Simulation summary

When 7 atomic planes of hcp Ru(0001) sandwiched between two fcc Rh(111) electrodes (listed from the bottom up, strained by up to 0.4%, close-packed rows parallel, the two leads twinned) is calculated with r²SCAN (remark: an idealized interface), the net sheet charge density of the lower Rh (Bader partitioning) is -1.2 e/nm², the Bader charge per area on the Ru (positive = electron loss) is 2.4 e/nm² and the Q$_{Bader}$/A of the upper Rh is -1.2 e/nm².